formula	method	shortest interatomic distance across the interface [angstrom]	interface dipole Δ [eV]
Pm-3n Nb3Au(100) on Fm-3m MgS(100)	r2SCAN+rVV10	2.77	1.83
I4/mmm SrGa4(101) on R-3m GeSb2Te4(0001)	r2SCAN+rVV10	2.68	-2.16
Fm-3m Al(100) on C2/m Y2Si2O7(110)	r2SCAN+rVV10	1.89	1.49
P63/mmc Mg(0001) on P42/mnm MgF2(101)	r2SCAN+rVV10	2.08	0.892
fcc Cu (100)/orthorhombic Ca₂Ge (001)	r2SCAN+rVV10	2.61	2.12
monoclinic CaGa₄O₇ (110)/cubic Si (100)	r2SCAN+rVV10	1.71	-1.10
tetragonal NbPd₃ (001)/monoclinic InGa₃N₄ (010) [wurtzite (11-20)]	r2SCAN+rVV10	2.00	0.598
δ-NbN (100)/hexagonal WS₂ (0001)	r2SCAN+rVV10	2.80	-1.06
hexagonal WN (101̄2)/spinel Co₃O₄ (100)	r2SCAN+rVV10	1.97	-1.16
hexagonal WN (0001)/fluorite CaF₂ (111)	r2SCAN+rVV10	2.15	1.75
rhombohedral Sb (0001)/rhombohedral TlSbTe₂ (0001)	r2SCAN+rVV10	3.30	0.614
F-43m GaP(110) on R3c BiAlO3(11-20)	r2SCAN+rVV10	1.87	0.139